Calculated properties

1. Cu2HgSiTe2Se2 (Fmm2, #42), temperature: 300: r2SCAN+rVV10 r2SCAN Boltzmann-transport lattice thermal conductivity κ_l along the best-conducting direction at room temperature 1.01 W/mK, directionally averaged lattice thermal conductivity κ_l at room temperature for a monoisotopic composition (Peierls–Boltzmann equation, r2SCAN) 0.90 W/mK, proportion of heat-carrying phonon scattering due to four-phonon interactions in an r2SCAN BTE calculation at room temperature 31.5 %, mean free path above which phonons carry half of the heat at room temperature (Boltzmann transport, r²SCAN) 7.2 nm, phononic thermal conductivity κ_ph parallel to the crystallographic a axis at room temperature from the BTE at the r2SCAN level 1.01 W/mK, component of the lattice thermal conductivity tensor along b at room temperature (DFT-r2SCAN, BTE) 0.99 W/mK
2. Cu2GaBS4 (I-42m, #121), temperature: 300: r²SCAN r2SCAN Boltzmann-transport lattice thermal conductivity κ_l along the best-conducting direction at room temperature 9.03 W/mK, directionally averaged lattice thermal conductivity κ_l at room temperature for a monoisotopic composition (Peierls–Boltzmann equation, r2SCAN) 8.38 W/mK, proportion of heat-carrying phonon scattering due to four-phonon interactions in an r2SCAN BTE calculation at room temperature 10.7 %, mean free path above which phonons carry half of the heat at room temperature (Boltzmann transport, r²SCAN) 111.5 nm, phononic thermal conductivity κ_ph parallel to the crystallographic a axis at room temperature from the BTE at the r2SCAN level 9.03 W/mK, component of the lattice thermal conductivity tensor along b at room temperature (DFT-r2SCAN, BTE) 9.03 W/mK
3. Y2MgTe4 (Fd-3m): r²SCAN r2SCAN Boltzmann-transport lattice thermal conductivity κ_l along the best-conducting direction at room temperature 3.87 W/mK
4. AgZn3GaS5 (P1, #1): r²SCAN r2SCAN Boltzmann-transport lattice thermal conductivity κ_l along the best-conducting direction at room temperature 5.57 W/mK
5. Sc2InO (P63/mmc, #194), temperature: 300, grain: 20: r²SCAN (remark: without scattering by electrons; metallic, and in good metals electrons carry most of the heat; the lattice part leaves out scattering by electrons, so may be too high) r2SCAN Boltzmann-transport lattice thermal conductivity κ_l along the best-conducting direction at room temperature 11.27 W/mK, directionally averaged lattice thermal conductivity κ_l at room temperature for a monoisotopic composition (Peierls–Boltzmann equation, r2SCAN) 9.96 W/mK, phononic thermal conductivity κ_ph parallel to the crystallographic a axis at room temperature from the BTE at the r2SCAN level 11.27 W/mK, component of the lattice thermal conductivity tensor along b at room temperature (DFT-r2SCAN, BTE) 11.27 W/mK, lattice thermal conductivity along the c axis at room temperature (BTE, r2SCAN) 7.29 W/mK
6. AgMgInSe3 (Cm): r²SCAN r2SCAN Boltzmann-transport lattice thermal conductivity κ_l along the best-conducting direction at room temperature 1.79 W/mK, lattice thermal conductivity enhancement on isotopic purification at room temperature (r2SCAN) 1.11 %
7. wolframite-type GaTaO4, temperature: 300: r²SCAN r2SCAN Boltzmann-transport lattice thermal conductivity κ_l along the best-conducting direction at room temperature 11.83 W/mK, directionally averaged lattice thermal conductivity κ_l at room temperature for a monoisotopic composition (Peierls–Boltzmann equation, r2SCAN) 9.59 W/mK, proportion of heat-carrying phonon scattering due to four-phonon interactions in an r2SCAN BTE calculation at room temperature 3.5 %, mean free path above which phonons carry half of the heat at room temperature (Boltzmann transport, r²SCAN) 40.3 nm, phononic thermal conductivity κ_ph parallel to the crystallographic a axis at room temperature from the BTE at the r2SCAN level 10.15 W/mK, component of the lattice thermal conductivity tensor along b at room temperature (DFT-r2SCAN, BTE) 6.82 W/mK
8. MgCdBe2Se4 (I-42m, #121): r2SCAN+rVV10 r2SCAN Boltzmann-transport lattice thermal conductivity κ_l along the best-conducting direction at room temperature 10.09 W/mK
9. K2ZnTe2 (Ibam, #72): r2SCAN+rVV10 r2SCAN Boltzmann-transport lattice thermal conductivity κ_l along the best-conducting direction at room temperature 1.62 W/mK
10. Mg4ZnSe5 (R3m, #160): r²SCAN r2SCAN Boltzmann-transport lattice thermal conductivity κ_l along the best-conducting direction at room temperature 15.36 W/mK, lattice thermal conductivity enhancement on isotopic purification at room temperature (r2SCAN) 6.9 %
11. chalcopyrite ZnSiAs2: r²SCAN r2SCAN Boltzmann-transport lattice thermal conductivity κ_l along the best-conducting direction at room temperature 22.53 W/mK
12. chalcopyrite CdSnP2 (I-42d, #122): r2SCAN+rVV10 r2SCAN Boltzmann-transport lattice thermal conductivity κ_l along the best-conducting direction at room temperature 16.97 W/mK
13. Cu2InAlTeS3 (P1): r²SCAN r2SCAN Boltzmann-transport lattice thermal conductivity κ_l along the best-conducting direction at room temperature 5.48 W/mK
14. Sm2MgS4 (Fd-3m, #227): r2SCAN+rVV10 r2SCAN Boltzmann-transport lattice thermal conductivity κ_l along the best-conducting direction at room temperature 5.79 W/mK
15. Cd4SeS3 (Pmn21, #31): r²SCAN r2SCAN Boltzmann-transport lattice thermal conductivity κ_l along the best-conducting direction at room temperature 8.89 W/mK
16. SnTeS (P21/c, #14): r2SCAN+rVV10 r2SCAN Boltzmann-transport lattice thermal conductivity κ_l along the best-conducting direction at room temperature 1.64 W/mK